HSE06+D3(BJ) gives PtNiTe₄ in No. 10 a min. optical phonon freq. at Γ (imag. as negative) of 70.07 cm^-1.
evGW@r2SCAN gives PTeS₂ in No. 1 a calculated band gap Eg of 2.11 eV.
HSE06 hybrid DFT gives BaIrSiO₆ in No. 149 (-1% uniaxial strain along [11-20]) a volume per atom of 13.7 A^3/atom.
DFT (PBEsol) gives Cd₂Si₂PAs₃ in No. 5 a heat of formation of -0.13 eV atom⁻¹.
vdW-DF3-opt1 gives BiAsSe₃ in No. 160 a calculated Eg (direct) of 0.410 eV.
r2SCAN meta-GGA gives MgCd4SSe4 in R3m (remark: without LO-TO splitting) a highest optical phonon frequency at Γ of 308 cm^-1.
r2SCAN meta-GGA gives PdAg₂ in No. 164 (remark: doubtful) an avg. Fermi velocity vF of 8.354 10⁵ m/s.
r2SCAN meta-GGA predicts that AgCd2AlSe4 in I-42m has a min. optical phonon freq. at Γ (imag. as negative) of 33.76 cm^-1.